DFT results

When wurtzite Al0.67Sc0.33N with Zn on 4.17% of the cation sites and O on 4.17% of the anion sites (stress-free, one quasi-random Al30Sc16Zn2N46O2 cell) is calculated with DFT (LDA), the ε⊥(0) relative to c at fixed strain is 9.82 and the low-frequency dielectric constant for E ∥ c, clamped cell is 15.44. We ran r²SCAN+rVV10//rev-vdW-DF2 on the decomposition of surface-bound CH3CO to surface-bound CH3C and oxygen adatom on W(110) (remark: the same calculation in rev-vdW-DF2 missed its lab check) and found that its intrinsic activation energy of the surface step, from the adsorbed reactant is 0.16 eV. When an Al atom (in AlCl2; bonded to 2 Cl, and to 2 Si of the surface) of reacted AlMeCl2 (split into AlCl2 (on Ni and Si) and CH3 (on Si)) on bare (010) surface of NiSi (space group Pnma, b < a and b < c) (surface coverage 0.89 nm⁻²) is calculated with r²SCAN+rVV10 (remark: the thin slab distorts; the surface is metastable, as it has a lower form; other products may be lower), the minimum Al–Cl bond length is 2.11 Å, the maximum Al–Cl bond length is 2.23 Å, the minimum adsorbate–substrate bond length d(Al–Si) is 2.45 Å, the max. Al-Si bond length (adsorbate-substrate) is 2.53 Å and the vertical distance above the highest heavy atom of the adsorbate-free surface is 1.8 Å. When a Mo atom (bonded to 2 O at 2.15 to 2.35 Å and 6 Mo at 2.65 to 3.08 Å; in the electrode's outer plane) in a stack of monoclinic HfO2(010) between Mo(110) electrodes is calculated with DFT (r2SCAN) (remark: one small model of the interface), the net atomic charge of Mo from Bader analysis of the ground state is 0.34 e. We ran DD-RSH-CAM on P substituting for Si in sinoite (disilicon dinitride oxide) (remark: the host's gap may be too wide; this method missed its lab check) and found that its (+/−) level relative to the valence band maximum is 5.79 eV and its (+/−) level's depth below the conduction band minimum is 2.32 eV. We ran LAK + Landauer transport on the Ti-terminated rock-salt TiN(111) / fcc Cu(111) junction (listed from the bottom up, matched at 9:13 surface cells, strained by up to 0.8%, each crystal's close-packed rows turned from the last one's by 14°) (remark: the same calculation in r2SCAN missed its lab check on sharp joins of pure metals; an idealized interface) and found that its RA product is 1.43 fΩ m², its mean electron reflection probability 1 − ⟨T⟩, incident from the bottom TiN lead is 66.5 %, its electron reflection coefficient R (mean), top Cu side incidence is 60.2 % and its G/A (Landauer) is 0.4432 ×10¹⁵ S/m². When the etch step PF3(g) → F (on 3 Sr and 1 Ti) + PF2 (on 1 O and 2 Sr) (PF3 breaking its P-F bond) on SrO termination of the clean tetragonal SrTiO3(001) surface (1.21 nm^2 surface supercell) is calculated with RPBE//r²SCAN+rVV10 (remark: not checked against measurements), the reaction energy with the separated reactants as the zero of energy is -2.54 eV. We ran PBE0-D3(BJ) on r²SCAN+rVV10 geometries on the reaction Si-O + HCl → Si-Cl + H-O of one molecule with one Si-O bond in fluorinated silicate glass (SiOF) containing 7 at.% F (Si36F8O68 cell) (at a typical Si–O–Si linkage of 142°, breaking bond 1.62 Å, target Si bonded to 4 O, leaving O to 2 Si) (remark: the glass is a bond-switching model) and found that its calculated Γ-point band gap of the cell before the molecule is introduced is 8.47 eV, its calculated band gap Eg of the simulation cell (Γ point, pre-reactive complex) is 7.96 eV and its calculated HOMO–LUMO gap of the product cell at Γ is 8.15 eV. We ran transition-state theory on HSE06-D3(BJ)//r²SCAN+rVV10 with a CCSD(T) cluster correction on the reaction N-H* + SiH2I2 → N-SiHI2* + H2 (first ligand exchange) on (0001)-oriented beta-Si3N4 with surface concentrations of 6.0 NH2/nm2 and 6.0 NH/nm2 (slab area 1.50 nm² per cell) (remark: r2SCAN+rVV10 missed its lab check on barriers) and found that its log_10 r for barrier crossing from the gas phase (r in s⁻¹ per unoccupied site, p = 1 Torr, T = 100 °C) is -11.0, its log_10 r for barrier crossing from the gas phase (r in s⁻¹ per unoccupied site, p = 1 Torr, T = 200 °C) is -8.7, its log_10 r for barrier crossing from the gas phase (r in s⁻¹ per unoccupied site, p = 1 Torr, T = 300 °C) is -7.2, its log_10 r for barrier crossing from the gas phase (r in s⁻¹ per unoccupied site, p = 1 Torr, T = 400 °C) is -6.1, its base-10 logarithm of the forward reaction rate constant (s⁻¹) from the adsorbed complex at 100 °C is -6.8 and its base-10 logarithm of the forward reaction rate constant (s⁻¹) from the adsorbed complex at 200 °C is -2.6. When the formation of rearranged CH3OCF2⁻ and neutral F by DEA to CF3OCH3 in the gas phase (parent molecule: methyl trifluoromethyl ether) is calculated with PBE0-D3(BJ)//ωB97X-D3(BJ) (remark: not checked against measurements), the thermochemical threshold at 0 K is 1.57 eV. When the recoil ejection of Si from the surface of clean Si(100)-p(2×2) with buckled dimers (1.18 nm² cell at 0 K, one run after an energy transfer of 8.431 eV knocks the outermost Si outward along the normal, initially 3 Si–Si bonds to the surface) is calculated with r²SCAN molecular dynamics, the spin moment inside the atomic spheres of the silicon at 7.19 fs is 0.00 μ_B, the spin moment inside the atomic spheres of the silicon at 15.01 fs is 0.00 μ_B, the spin moment inside the atomic spheres of the silicon at 22.51 fs is 0.00 μ_B, the spin moment inside the atomic spheres of the silicon at 33.24 fs is 0.36 μ_B, the spin moment inside the atomic spheres of the silicon at 45.96 fs is 0.44 μ_B and the spin moment inside the atomic spheres of the silicon at 60.44 fs is 0.48 μ_B. We ran hybrid DFT (HSE06) on In on Mo's site in free-standing monolayer 2H-MoTe2 and found that its highest thermodynamically stable charge state is 0.00 e and its minimum stable charge state is -2 e.